crystal, space group, case, functional, remark, result
non-crystalline In–Ga–Zn oxide with [In]:[Ga]:[Zn] = 3:1:1, -, "O atom (bonded to 3 In and 1 Ga at 1.87 to 2.35 Å), melt-quench model no. 7, without defects", DFT (r2SCAN), such values missed their lab check; a learned potential made the glass, ¹⁷O quadrupolar coupling constant C_Q 3.32 MHz; quadrupolar asymmetry 0.64
HCOOH adsorbed on the (10-15) surface of Ru precovered with 2.4 Me-amd per nm², -, "1.69 nm² cell, Me-amd: N,N'-dimethylacetamidinate", rev-vdW-DF2, this method missed its lab check on clean surfaces; an adsorbed state may be short-lived; the clean surface's cell may differ in width, weakening of adsorption relative to the clean surface (positive if weaker) 0.52 eV
hydrogen-terminated germanium (110) with one Ge-H bond per top-layer atom, -, "etch step (*Ge)(*GeH)2GeH + HBr(g) → (*GeH)2GeHBr + *GeH (HBr breaking the Ge-Ge back bond), periodic slab with a lateral area of 1.36 nm²", HSE06-D3(BJ)//r2SCAN+rVV10, "its k-points omit Γ, so the gap may be too wide", "computed thin-slab bandgap (before the etch step, surface states included) 2.47 eV; position of the slab's highest filled level prior to reaction, with the vacuum level set to zero -5.15 eV; pre-reaction lowest unoccupied energy level of the slab with respect to vacuum -2.68 eV; computed transition-state bandgap of the thin slab with surface states 1.69 eV; computed gap between the highest occupied and lowest unoccupied levels of the thin slab with adsorbed products, including surface states 2.48 eV"
gaseous WCl5(NiPr2)⁻, -, "doublet, anion of: pentachloro(diisopropylamido)tungsten", ωB97X-D3(BJ), -, net Hirshfeld charge on the W atom 0.48 e; minimum Hirshfeld atomic charge q(Cl) -0.35 e; highest net charge on an individual chlorine atom from Hirshfeld population analysis -0.23 e; Hirshfeld partial charge on the N(CH(CH₃)₂)₂ ligand -0.23 e; Hirshfeld spin on W 0.83; lowest spin population on an individual chlorine atom from Hirshfeld analysis 0.03
H-covered 4H-SiC(11-20), -, "neutral P atom on C's site, 1.07 nm² cell", HSE06-D3(BJ)//r2SCAN+rVV10, "its k-points omit Γ, so the gap may be too wide", "computed gap of the thin slab with its surface states (with P in the third atomic layer) 0.75 eV; highest occupied level of the slab (with P in the third atomic layer, relative to vacuum) -2.62 eV; lowest unoccupied level of the slab (with P in the third atomic layer, relative to vacuum) -1.87 eV; computed gap of the thin slab with its surface states (with P in the fourth atomic layer) 0.73 eV; highest occupied level of the slab (with P in the fourth atomic layer, relative to vacuum) -2.62 eV; lowest unoccupied level of the slab (with P in the fourth atomic layer, relative to vacuum) -1.89 eV"
In-As bond breaking by OH⁻(aq) in InAs modeled as an In(OH)2(H2O)-AsH2 cluster, -, "1 further explicit water, etchant at 1 mol/L, hydrolysis", PBE0-D3(BJ)/SMD//B3LYP-D4, "this method missed its lab check; includes the metal's uptake of water; the metal may hold too few waters; with so few waters the separated reactants lie too high, so the etchant seems too reactive", "relative Gibbs energy of the pre-reactive complex (25 °C, separated reactants as zero) -51.5 kJ mol⁻¹; relative Gibbs free energy of TS1 vs. separated reactants (In–As cleavage, 25 °C) 62.3 kJ mol⁻¹; ΔG(INT) relative to reactants at infinite separation, bond broken, no new group other than water on the metal, 25 °C 53.4 kJ mol⁻¹; ΔG(separated reactants → TS2) at 25 °C (H transfer) 61.0 kJ mol⁻¹; ΔG of the product complex vs. separated reactants (25 °C) 5.2 kJ mol⁻¹"
bare MgO(100), -, "band of the skeletal bend at N bonded to two C and Mg (mixed with the Mg-N stretch of N bonded to two C and Mg; rock of CH3 bonded to N; one mode per cell) at the reacting site after the step SiMe3(NMe2) → SiMe3* + NMe2*, 1.4 nm² cell", r2SCAN+rVV10, such values missed their lab check in r2SCAN+rVV10; the product may have lower forms, vibrational frequency in the harmonic approximation 494 cm⁻¹; vibrational wavenumber in the harmonic approximation with hydrogen exchanged for deuterium 441 cm⁻¹
wurtzite AlN, P63mc, "complex formed by a Ca-on-Al substitution and a vacancy on the Al sublattice (CaAl–VAl), total spin moment of 0 μB in the 0 charge state and 1 μB in the -1 charge state", DFT (r2SCAN), the spin is unsure; this method missed its lab check, (−/0) CTL above the VBM 1.44 eV; (−/0) CTL below the CBM 3.47 eV
surface step Al(CH3)3Cl* → Al(CH3)2Cl* + CH3* on Al-terminated ZrAl3(110) with the D0₂₃ structure, -, -, optB88-vdW//rev-vdW-DF2, the same calculation in rev-vdW-DF2 missed its lab check, reaction barrier measured from the adsorbed reactant 0.34 eV
"Ir(111)-(2×2)-O (θ = 1/4, fcc sites)", -, "surface Ir atom (bonded to O and 9 Ir, and to Cl of the adsorbate; 1.2 Å below the adsorbate-free surface's top heavy atom) beside reacted MoOCl4 (split into Cl3MoO (on Ir and O) and Cl (on Ir)), surface coverage 0.98 nm⁻²", r2SCAN on r2SCAN+rVV10 geometries, other products may be lower, "Ir Bader charge (ground state) 0.29 e; Bader charge on core-ionised Ir, counting the hole's positive charge 0.13 e"
MgZnO2 (Pmc21) with Mo on 3.12% of the Mg sites (6.6×10²⁰ cm⁻³), -, "ordered alloy, periodic array of neutral dopants, at the undoped r2SCAN lattice, site symmetry 1, no spin-orbit coupling", TASK on r2SCAN geometries, "not checked against measurements; another form is close in energy, and other methods may prefer it; dopant states pin the Fermi level, so the carrier count is an estimate", computed mean position of the second-lowest majority-spin Mo d level in the band gap above the VBM 2.49 eV; computed bottom of the second-lowest majority-spin Mo d level in the gap (above the valence band edge) 2.49 eV; computed top of the second-lowest majority-spin Mo d level in the gap (above the valence band edge) 2.49 eV; occupation of the second-lowest majority-spin Mo d level in the band gap 100 %; share on Mo of the second-lowest majority-spin Mo d level in the gap 77 %
"conversion of adsorbed Mo((CH3)3CN)2(N(CH3)2)2 into Mo(CH3C(CH2)(CH3)N)((CH3)3CN)(N(CH3)2)2 and an H atom, both adsorbed, on molybdenum (321) precovered by 7.8 O atoms per square nanometre", -, simulation cell of 1.67 nm² in the surface plane, rev-vdW-DF2, "this method missed its lab check on clean surfaces' barriers; the layer rearranges into a higher form than its reference, and a lower one may exist; it may split as it lands", reaction barrier measured from the adsorbed reactant 0.75 eV
β-Ga2O3, -, "Mo-on-Ga substitution (MoGa), Ga site with O coordination number 6 and average bond distance 2.00 Å, supercell moment 2 μB for charge +1, 3 μB for charge 0", HISS, the host also self-traps holes; such values missed their lab check, emission linewidth at 0 K for hole capture by the 0 charge state 0.58 eV
short-circuited TaN(111)/Pca2_1-Hf0.5Zr0.5O2(001)/TaN(111) heterostructure with each electrode terminated by its Ta plane, -, "8 cation planes thick, ordered alloy, rock-salt TaN strained to fit the film, abrupt single-domain model, polarization counted from cubic fluorite, with 1/2 N added for each outermost cation at its top interface, at the top electrode", TASK on r2SCAN+rVV10 geometries, the same calculation in r2SCAN+rVV10 missed its lab check; an electrode reconstructed; includes any change in the interface's bonding, change in the interfacial barrier E_C − E_F on ferroelectric switching (P away from minus toward the electrode) 0.01 eV
MoO2Br2 + GeH4 → MoH(O)2Br + GeH3Br (gas-phase ligand exchange), -, -, transition-state theory with Eckart tunneling on r2SCAN-D4//ωB97X-D3(BJ), not checked against measurements, decadic logarithm of the reaction rate constant in cm³ per molecule per second at 100 °C in the high-pressure limit -30.7; decadic logarithm of the reaction rate constant in cm³ per molecule per second at 200 °C in the high-pressure limit -27.0; decadic logarithm of the reaction rate constant in cm³ per molecule per second at 300 °C in the high-pressure limit -24.6; decadic logarithm of the reaction rate constant in cm³ per molecule per second at 400 °C in the high-pressure limit -22.8
freestanding monolayer h-BN, -, "one impact of a neutral 25 eV Xe atom, incident along the normal, aimed at a point 0.1 Å from the highest B atom, on a line that passes 0.10 Å from B at the top and 1.38 Å from N at the top, slab at 0 K, at the moment of the greatest force on the projectile", DFT (r2SCAN), "not checked against measurements; one trajectory, not a mean", PE vs. resting slab + distant projectile 8.48 eV
amorphous In-Ga-Zn oxide (In:Ga:Zn = 5:1:3), -, "Zn atom (bonded to 4 O at 1.97 to 2.04 Å), defect-free, quenched sample 5", HSE06 on r2SCAN geometries, "such values missed their lab check; a learned potential made the glass; the sign means little, as η is near 1", ⁶⁷Zn quadrupole coupling constant (C_Q) 10.0 MHz
one Ar atom on free-standing monolayer 1H-MoS2 with a vacancy of one Mo and three of its S neighbours (cut from the upper face), -, at the equilibrium physisorption site on the top side, HSE06-D3(BJ) on r2SCAN+rVV10 geometries, "the defect has reconstructed, with an atom moved to another site", computed gap between the highest occupied and lowest unoccupied states at Γ for a sheet supercell of 77 atoms 1.43 eV
a shorted capacitor of monoclinic (P21/c) ZrO2 (001) between Pt(110) electrodes, -, "8 cation planes thick, clamped to the polar phase's lattice, twofold axis a along the polar phase's long axis, fcc Pt strained to fit the film, abrupt single-domain model", PBEsol with a finer k-mesh on r2SCAN+rVV10 geometries, not checked against measurements; the electrode is strained by up to 5.3%; an electrode reconstructed; an electrode reconstructed in the reference capacitor, relative energy E_rel (reference: same electrode/film/electrode stack with a polar film) -30 meV per formula unit
WSi2, I4/mmm, "interstitial He, under 1 bar of He, if no compound forms", RPBE on rescaled r2SCAN geometries, not checked against measurements, base-10 logarithm of the solid solubility of helium at 100 °C in atoms per matrix atom -84.2; base-10 logarithm of the solid solubility of helium at 400 °C in atoms per matrix atom -49.7; base-10 logarithm of the solid solubility of helium at 800 °C in atoms per matrix atom -33.8
beta-Si3N4, P63/m, "complex formed by a Hf-on-Si substitution and an interstitial O atom (Hf(Si)–O(i)), N↑ − N↓ equivalent to 1 μB at q = -1 and 0 μB at q = -2, higher-lying local minimum at q = -1", DFT (r2SCAN), one charge is never the lowest (negative U), "generalized coordinate change ΔQ, charge states -1/-2 1.40 amu^½ Å; largest shift in atomic position between the relaxed -1 and -2 charge states 0.11 angstrom"
InP, F-43m, "recoiling In atom, bonded to 4 P, 144-atom cell at 0 K, kicked along [0.27 -0.77 1], 48° from pointing at a bonded neighbour, on a line that passes 1.0 Å from the In atom 4.0 Å ahead, one trajectory after a recoil of 15.7 eV", r2SCAN molecular dynamics, -, time at which the potential energy reaches its maximum 195.7 fs; displacement of the primary knock-on atom from its lattice site at maximum potential energy 4.15 angstrom; shortest In-In interatomic distance in the supercell during the trajectory 2.24 angstrom; d_min(In–P) reached in the cell 2.15 angstrom; shortest P-P interatomic distance in the supercell during the trajectory 2.95 angstrom
(101)-oriented α-cristobalite SiO2 with a single-silanol surface concentration of 4.9 × 10¹⁴ cm⁻², -, "N atom (in C2H7Cl2HfN2; bonded to N, 2 C and Hf) of the adsorbed product of the step O-HfCl3* + Me2NNH2 → O-HfCl2(NHNMe2)* + HCl (earlier: HfCl4 binds at O-H and loses Cl as HCl), surface coverage 0.61 nm⁻²", r2SCAN on r2SCAN+rVV10 geometries, the product may have lower forms, "N Bader charge (ground state) -0.81 e; Bader charge on core-ionised N, counting the hole's positive charge -0.90 e; Bader electrons gained by the adsorbate upon core-hole creation (overestimates the charge transfer) 0.11"
bare (101) surface of anatase TiO2, -, "ordered monolayer of the carboxylic acid C12H24O3 (R-COOH → RCOO* + H*, R = 11-hydroxyundecyl, H* on a surface anion), Γ = 2.58 molecules nm⁻², 1/cell", r2SCAN+rVV10 on rev-vdW-DF2 geometries, this kind of calculation missed its lab check; such changes were mostly too negative, "ΔWF upon coating (vacuum-level offset, band bending not included) -1.26 eV"
a free-standing (001) film of 6 cation layers cut from monoclinic (P21/c) ZrO2, -, "2×1 cell, bare, doped with 2 N for O and 1 O vacancy per 54 Å² cell, dopants in the second cation layer", r2SCAN+rVV10, this method missed its lab check; includes a move of the O vacancy to the surface; the doped film is only metastable with the dopants in the middle, segregation energy E_seg relative to the slab center (negative = favorable) -0.306 eV per N
amorphous InGaZnO4 with an amorphous Al2O3 overlayer, -, O atom (bonded to 3 Al at 1.75 to 2.01 Å; 3.2 Å from the defect's centre; 3.0 Å into the amorphous Al2O3 from the interface) at an O vacancy with added S (charge +2; 5.6 Å into the amorphous Al2O3 from the interface) in a stack, PBEsol ΔSCF on HSE06 geometries, atoms' shifts narrowly missed their lab check; one small model of the interface; includes a wider rearrangement of the stack, "ΔBE(O 1s) vs. the interior mean of defect-free amorphous Al2O3 0.25 eV; oxygen 1s chemical shift excluding final-state screening, referred to the average photoemission line inside the amorphous Al2O3 film without the defect 0.36 eV; final-state relaxation component of the oxygen 1s photoemission shift from the average line inside the amorphous Al2O3 before the defect is introduced -0.11 eV"
gaseous CrCp(CO)(NO), -, name: carbonyl(cyclopentadienyl)(nitrosyl)chromium, PBE0-D3(BJ)//ωB97X-D3(BJ), not checked against measurements; a ground state's spin is unsure, adiabatic ionization energy 7.27 eV
"Hf0.5Zr0.5O2 with the monoclinic P21/c structure, La acceptors on 12.5% of the cation sublattice, O-site vacancies (3.12%) providing charge compensation", -, "in-plane lattice fixed to the polar phase's (111) plane at +2% biaxial strain, most stable orientation of this phase, one Hf14Zr14La4O62 special quasirandom structure", HSE06 on r2SCAN+rVV10 geometries, not checked against measurements; the polar phase is strongly distorted, "energy difference from the polar Pca2_1 film, E − E_film(Pca2_1) 16.0 meV per formula unit"
CuAl2, I4/mcm, interstitial O next to a vacancy of Al, DFT (r2SCAN), not checked against measurements, "formation energy relative to the most stable O site in the extreme Cu-rich limit, where a native defect has zero formation energy 0.78 eV; formation energy relative to the most stable O site in the extreme Al-rich limit, where a native defect has zero formation energy 1.22 eV; defect formation energy relative to the lowest-energy O site, with chemical potentials halfway between their extremes 1.00 eV"
non-crystalline In–Ga–Zn oxide with [In]:[Ga]:[Zn] = 1:2:1, -, "O atom (bonded to 1 In and 2 Ga; 2.59 Å from the defect) at an O vacancy with one H 3.9 Å away (charge -1; as H on metal; the missing O was bonded to 2 Ga and 1 Zn; the metals nearest to the vacant site are Ga at 1.3 Å, Ga at 2.1 Å, In at 2.1 Å, Ga at 3.3 Å and Ga at 3.4 Å)", DFT (r2SCAN), "such values missed their lab check; a learned potential made the glass; metals trap two of the electrons, and in HSE06 such forms are almost never as stable as charge +1", ¹⁷O quadrupolar coupling constant C_Q 5.35 MHz; quadrupolar asymmetry 0.54
excess Ge atom in non-crystalline ZrO2, -, "most stable site in each amorphous cell, cell-averaged", HSE06 on r2SCAN geometries, not checked against measurements; a learned potential made the glass, (2+/4+) CTL above the VBM 3.07 eV
diffusion of the pair of substitutional C and a vacancy on N sites along the (10-12) twin boundary in WC-type TaN, -, -, RPBE, not checked against measurements, segregation energy relative to the same defect in bulk TaN (negative = favourable) -1.49 eV